DFT results

GGA-PBEsol run on In3AlAs4 (R3m), uniaxial strain ε = +0.8% along [11-20] (remark: without LO-TO splitting) finished: highest zone-center phonon = 349 cm-1
r²SCAN run on MgCd3HgO5 (P1) (remark: doubtful: the cell and its end members may not have kept one structure) finished: energy of mixing from MgCd4O5 and MgHg4O5 in the I-4 structure = -2.585 meV/atom